Simulation summary

(0001) face of wurtzite-structure ZnO after hydroxylation, carrying 5.6 OH bridges per nm², surface O atom (bonded to 3 Zn, and to In of the adsorbate; 0.1 Å below the adsorbate-free surface's top heavy atom) beside the adsorbed product of the step O-H* + InEt3 → O-InEt2* + C2H6, adsorption density 0.92 nm⁻² by r²SCAN+rVV10 (remark: the slab has an unscreened polarization field; the product may have lower forms) => smallest bond length d(O–Zn) 2.04 Å, maximum bond distance r_max(O–Zn) 2.17 Å, oxygen–indium bond distance to the adsorbate 2.12 Å